DFT results

r2SCAN meta-GGA gives Ga3Pu(BO3)4 [C2] a formation energy per atom including spin-orbit coupling of -2.530 eV per atom.
r²SCAN + SOC gives NbFeRuIr intermetallic [Pmmm] a magnetocrystalline anisotropy coefficient of 1.12 MJ/m³ and a magnetic anisotropy energy (MAE) of 0.40 meV per magnetic atom.
r²SCAN+rVV10 predicts that Ag2InGaTe2Se2 [C2] has an Ag RMS displacement per axis at 298 K of 0.196 Å, an In RMS displacement per axis at 298 K of 0.134 Å, a Ga RMS displacement per axis at 298 K of 0.126 Å, a Te RMS displacement per axis at 298 K of 0.135 Å and a Se RMS displacement per axis at 298 K of 0.138 Å.
r2SCAN meta-GGA gives the Mössbauer hyperfine parameters of 193Ir in Ti2Ni2RhIrGa2 [P-4m2] a Mössbauer quadrupole splitting of iridium of 0.12 mm/s, a Vzz(Ir) of 0.73 ×10²¹ V/m² and an electric field gradient asymmetry η at the iridium nucleus of 0.80.
r2SCAN meta-GGA gives Sr0.9Si0.1O1.1 in contact with 4H-SiC (remark: a learned potential made the glass) an insulator mass density ρ of 4.240 g/cm^3 and an electronic dielectric constant of the gate insulator of 3.188.
r²SCAN+rVV10 predicts that SiO2(101) [P41212]/Nb2O5(100) has a work of interfacial separation of 2.06 J m-2 and a dipole-induced potential shift at the interface of -0.49 eV.
r²SCAN + SOC gives Co2Rh3Pt4 [C2/m] a magnetocrystalline anisotropy coefficient of 2.59 MJ/m³, a magnetic anisotropy energy (MAE) of 1.0 meV per magnetic atom and a μ₀H_K of 8.3 T.
r²SCAN+U+rVV10 gives V3OF11 [P-1] a ΔE_hull of 13 meV/atom.